Computed values

1. PdSc (space group Cmcm): r2SCAN mean net atomic charge of Sc from Bader analysis 1.58 e, mean net atomic charge of Pd from Bader analysis -1.58 e